* ordered BiSbSe0.5Te2.5 (No. 12), freestanding sheet, 1L nanosheet: PET-MAD-S 1.6+D3(BJ) (machine-learned potential) energy of cleavage 0.35 J/m^2